* AgZnAl4 (C2/m): r2SCAN electrons per atom (filled shells, Ag 4d) 9.8, band centre from the Fermi level (filled shells, Ag 4d) -5.93 eV, electrons per atom (filled shells, Zn 3d) 10, band centre from the Fermi level (filled shells, Zn 3d) -8.03 eV, electrons per atom (filled shells, Al 3p) 2.3, band centre from the Fermi level (filled shells, Al 3p) -4.47 eV
* Y2MgRu3 (P6_3/mmc, #194): r2SCAN mean Bader charge (Y) 1.50 e, mean Bader charge (Mg) 1.47 e, mean Bader charge (Ru) -1.49 e
* ytterbium phosphate (YbPO4) (I4_1/a, #88): r2SCAN magnetisation 0.19 T
* La4Rh3Pt (Pmm2, #25): r2SCAN absorption of a small sphere in water (400 to 700 nm) 13 μm²/μm³, absorption of a small sphere in water (700 to 1350 nm) 4.3 μm²/μm³